Relaxed structures from a DFT study of these cases:
- a 2-atom Zn cluster on α-cristobalite SiO2(101) with 4.9 single silanols per nm²
- a single Zn adatom on α-cristobalite SiO2(101) with 4.9 single silanols per nm²
- a 3-atom Zn cluster on α-cristobalite SiO2(101) with 4.9 single silanols per nm²
- a 4-atom Zn cluster on α-cristobalite SiO2(101) with 4.9 single silanols per nm²
- a 5-atom Zn cluster on α-cristobalite SiO2(101) with 4.9 single silanols per nm²
- a 6-atom Zn cluster on α-cristobalite SiO2(101) with 4.9 single silanols per nm²

They can include metastable forms and reference structures, such as a clean host or a free molecule. Learned potentials proposed many of the starting structures, and made any amorphous part.

A slab (H16O64Si32Zn6), relaxed in rev-vdW-DF2 with the first 40 atoms held:
118
Lattice="12.8567 0 0 -2.0524 12.6918 0 0 0 26.8" pbc="T T F"
H 7.08 2.814 2
H 3.353 5.987 2
H -0.375 9.16 2
H 8.755 12.333 2
H 1.73 0.184 2.474
H 10.859 3.357 2.474
H 7.132 6.53 2.474
H 3.405 9.703 2.474
O 5.86 1.102 3.332
O 2.133 4.275 3.332
O 11.262 7.448 3.332
O 7.535 10.621 3.332
Si 6.589 2.542 3.355
Si 2.862 5.715 3.355
Si -0.866 8.888 3.355
Si 8.264 12.061 3.355
Si 2.254 0.294 3.843
O 9.267 0.518 3.774
Si 11.383 3.467 3.843
O 5.539 3.691 3.774
Si 7.656 6.64 3.843
O 1.812 6.864 3.774
Si 3.929 9.813 3.843
O 10.941 10.037 3.774
O 0 2.816 3.898
O 9.129 5.989 3.898
O 5.402 9.162 3.898
O 1.675 12.335 3.898
Si 5.232 0.017 4.345
O 2.383 1.84 4.29
Si 1.505 3.19 4.345
O 11.512 5.013 4.29
Si 10.634 6.363 4.345
O 7.785 8.186 4.29
Si 6.907 9.536 4.345
O 4.058 11.359 4.29
O 7.806 2.578 4.414
O 4.078 5.75 4.414
O 0.351 8.923 4.414
O 9.48 12.096 4.414
Si 9.107 1.716 4.877
O 10.416 2.676 4.892
Si 5.375 4.889 4.866
O 6.69 5.843 4.892
Si 1.655 8.062 4.866
O 2.961 9.026 4.889
Si 10.779 11.231 4.87
O -0.769 12.193 4.891
O 5.236 0.664 5.841
O 1.5 3.835 5.838
O 10.672 6.987 5.847
O 6.959 10.196 5.826
O 8.92 1.157 6.397
O 5.126 4.313 6.364
O 1.482 7.458 6.363
O 10.568 10.612 6.359
O 5.539 8.48 7.232
Si 4.584 0.434 7.31
O 0.081 2.179 7.33
Si 0.854 3.615 7.309
O 9.255 5.307 7.313
Si 10.025 6.743 7.312
Si 6.292 9.924 7.273
O 1.728 11.712 7.303
O 8.976 7.946 7.629
O 5.232 11.112 7.598
O 3.578 1.654 7.68
O -0.165 4.828 7.666
Si 9.409 1.326 7.948
Si 5.691 4.499 7.879
Si 2.012 7.7 7.886
Si 11.094 10.815 7.891
O 7.149 3.8 8.003
O 3.48 7.047 8.132
O -0.293 10.16 8.098
O 10.887 0.697 8.18
O 2.166 9.279 8.224
O -1.608 12.395 8.225
O 5.888 6.063 8.28
O 5.77 0.437 8.431
Si 12.448 1.07 8.425
O 9.52 2.884 8.411
O 2.042 3.666 8.42
Si 8.656 4.263 8.409
Si 5.03 7.441 8.388
O 7.447 9.97 8.42
Si 1.239 10.605 8.404
O 11.175 6.798 8.463
Si 3.352 2.797 8.824
Si -0.331 5.968 8.831
Si 8.757 9.073 8.788
Si 5.018 12.216 8.777
O 8.365 0.506 8.899
O 4.661 3.765 8.905
O 0.959 6.961 8.875
O 10.046 10.061 8.887
O 8.739 5.051 9.845
O -0.186 1.636 9.946
O 5.244 8.145 9.859
O 1.364 11.194 9.92
H 6.163 8.115 10.198
O 8.376 8.343 10.21
O 4.675 11.452 10.191
H 0.739 1.688 10.262
O 2.956 2.17 10.281
O -0.551 5.322 10.313
H 4.95 10.518 10.263
H 2.266 11.282 10.28
H 8.77 7.465 10.364
H 8.481 4.542 10.64
H 0.245 5.147 10.836
H 3.666 1.812 10.855
Zn 10.93 2.65 11.921
Zn 6.077 3.903 12.017
Zn 7.643 12.52 12.028
Zn 5.801 1.226 12.162
Zn 8.277 2.244 12.16
Zn 6.678 2.629 14.292
